First-principles data

compound & symmetry & system & theory & remark & result & measured \\
\hline
α-CsCl & Pm-3m & (110) surface, 8.6 Å thick layer & DFT-LDA & - & valence band maximum below the vacuum level 5.5 eV & CsCl (Pm-3m): ionisation energy = 7.71 eV (photoelectric threshold) \\
Sc$_2$F$_3$Br$_3$ & R3 & two-dimensional crystal, thickness of 5 layers & PBE0+D3(BJ) & doubtful: the step to a band edge, which was taken from another method's bands, may not hold here & electron affinity (EA) 2.0 eV & - \\
Sn$_2$PtS$_2$Se$_4$ & Cm & two-dimensional crystal, thickness of 2 layers & HSE06@PBE & doubtful & valence band maximum below the vacuum level 6.2 eV & - \\
W$_4$SeTe$_7$ & Pm & iron incorporated on the tungsten sublattice (Fe$_{\mathrm{W}}$) (site 1 of 4), 1/8 substitution & optB88-vdW & doubtful: it includes the strain energy of another functional's geometry & substitutional energy 1.1 eV & - \\
Sc$_5$AlIn$_2$N$_8$ (scandium aluminum indium nitride) & P2 & - & r2SCAN meta-GGA & doubtful: it includes the strain energy of another functional's geometry & Sc$_5$Al$_3$N$_8$–Sc$_5$In$_3$N$_8$ mixing energy (Cmm2 endmembers as reference) 17.11 meV/atom & - \\
epsilon-GaTe & - & two-dimensional crystal, 1-layer-thick film & PBEsol+D3 & - & electron affinity (EA) 3.7 eV & - \\
Hg$_4$S$_2$SeTe & Cm & (010) surface, 4.3 Å thick layer & DFT-LDA & - & electron affinity (EA) 3.8 eV & - \\
intermetallic LiZrTa & P6$_3$/mmc & - & r²SCAN+D3(BJ) & - & V/N 18 A^3/atom & - \\